First-principles data

alpha-quartz germania [P3₁21], F_O–v_O complex, charge 0, spin 1/2, about C1 symmetry, nucleus: Ge with 3 O at 1.78 to 1.79 Å, with the most spin; PBEsol on HSE06 geometries (remark: this charge is never the stable one); quadrupole coupling eQVzz/h of ⁷³Ge: 21.4 MHz; net spin on the atom (in its Voronoi cell): 0.285 electrons